Calculated properties

α-Al2O3 in R-3c, Sb on Al's site, charge -1, spin 1/2, about C3 symmetry by HSE06 => total net spin on aluminum atoms 0.04 electrons, total net spin on oxygen atoms 0.42 electrons, total net spin on antimony atoms 0.54 electrons